When trigonal AsI3 (space group P-3) is calculated with r²SCAN+D4, the E_f is -0.2 eV per atom. When AsI3 (R-3) is measured, the formation enthalpy is -13.6 kcal/mol (298 K).

We ran r²SCAN+U on monoclinic CoO (space group C2/m) and found that its E_f is -1.2 eV per atom. In experiments on CoO (cubic, Fm-3m), the formation enthalpy is -239.3 kJ/mol (298 K).